| crystal | symmetry | method | remark | average electron effective mass [m_e] |
|---|---|---|---|---|
| IrSF | No. 156 | optPBE-vdW | - | 1.32 |
| Hf3S4Se2 | No. 156 | rSCAN | - | 0.60 |
| Rb2TeBr4I2 | No. 87 | r2SCAN | - | 0.54 |
| Rb2SrMgBi2 | No. 115 | mBJ | - | 0.17 |
| Rb2KNaPt2C4 | No. 8 | r2SCAN | - | 0.26 |
| Zn5MgS6 | C2/m | r2SCAN | doubtful: two programs disagree under PBEsol | 0.32 |
| Zn4S2SeTe | Pm | r2SCAN+D3(BJ) | - | 0.17 |
| CaY2SnO6 | No. 146 | LMBJ | - | 0.74 |
| B4N3P | No. 6 | LDA | - | 0.43 |
| Ga2AlPAs2 | P3m1 | r2SCAN | - | 0.09 |
| Na3LiH4S4 | P1 | PBEsol | - | 0.43 |
| Ba2SrCdS4 | No. 65 | PBEsol | - | 0.21 |
| AgAuCuSbS4 | No. 16 | PBEsol | doubtful: the gap is so narrow that the bands may be inverted | 0.79 |
| MgZn3Se2Te2 | Pm | BEEF-vdW | - | 0.11 |
| Pb2Zn2STe2Se | Pm | BEEF-vdW | - | 0.26 |
| InGa3S2Se4 | No. 1 | PBEsol | - | 0.14 |
| ScInO3 | No. 33 | BLYP | - | 0.40 |
| scheelite LuNbO4 | No. 88 | r2SCAN | doubtful | 2.32 |
| MgPdO3 | No. 182 | r2SCAN+D3(BJ) | - | 1.61 |
| Pb3CdTe4 | No. 12 | r2SCAN | - | 0.17 |
| Li2SiF6 | No. 162 | mBEEF | - | 0.76 |
| CsIrO2 | R-3m | MGGAC | - | 0.90 |
| Rb3AuBr2 | I4/mmm | PBEsol | - | 0.51 |
| Mg4SnZnO6 | No. 164 | PBEsol | - | 0.73 |
| Cs2SiAsP | No. 46 | PBEsol | - | 0.54 |
| Ca3NF3 | No. 11 | PBEsol+D3 | - | 0.53 |
| BaSn2Te3 | No. 164 | AM05 | - | 0.17 |
| Al3P2As | No. 21 | PBEsol+D3 | - | 0.29 |
| ZnSiN2 | No. 122 | LDA | - | 0.38 |
| Al2BPAs2 | No. 156 | HLE16 | - | 0.17 |
| KAgRbIrH6 | No. 216 | LDA | - | 0.56 |
| BaSrSi | No. 216 | r2SCAN | - | 1.14 |